{"formula": "the reaction cyclo[C(CHC)CCCHCH]* → CCHCHC(C)CHC* on Ir(111)", "xc": "r2SCAN+rVV10//rev-vdW-DF2", "remark": "the same calculation in rev-vdW-DF2 missed its lab check; the saddle has no imaginary mode on a rigid slab; DFT didn't follow the whole path", "activation barrier from the adsorbed reactant [eV]": 0.16}
{"formula": "the gas-phase dissociative electron attachment e⁻ + SnH(NMe2)2 → SnH(NMe2) + NMe2⁻", "xc": "r2SCAN-D4//ωB97X-D3(BJ)", "remark": "not checked against measurements", "thermochemical threshold energy at 0 K [eV]": 0.60}
{"formula": "zinc blende Al₀.₆₇Sc₀.₃₃N doped with Ti on 12.5% of cation sites, charge-compensated by cation vacancies on 4.17% of cation sites", "case": "stress-free, Al₂₄Sc₁₆Ti₆N₄₈ SQS supercell, one configuration", "xc": "r2SCAN+rVV10", "effective coordination number of Al": 4.0, "mean bond length of Al [Å]": 1.909, "effective coordination number of Sc": 3.9, "mean bond length of Sc [Å]": 2.078, "effective coordination number of Ti": 3.9, "mean bond length of Ti [Å]": 1.914}
{"formula": "Co monomer on Ta(110) with a quarter of the first-layer atoms replaced by Sn", "xc": "transition-state theory on r2SCAN+rVV10", "remark": "not checked against measurements; functionals disagree on its spin; the added element's arrangement is assumed; the prefactor is assumed, and may be tenfold off", "rate per path of exchange with a surface atom (25 °C) [s⁻¹]": 0.25, "rate per path of exchange with a surface atom (100 °C) [s⁻¹]": 110, "rate per path of exchange with a surface atom (250 °C) [s⁻¹]": 110000, "rate per path of exchange with a surface atom (400 °C) [s⁻¹]": 4.8e+06}